Task: estimate the rev-vdW-DF2 result for the band of the Si-O stretch of OH bonded to Si (mixed with the motion of the slab's own bonds; one mode per cell) at the reacting site before the step O-HfBr3* + H2S → O-HfBr2(SH)* + HBr (earlier: HfBr4 binds at O-H and loses Br as HBr) on (101)-oriented alpha-cristobalite SiO$_{2}$ with 4.9 Q3 Si-OH surface sites per nm² (A$_{cell}$ = 1.6 nm²).
Answer: mean length of the stretching bonds 1.634 Å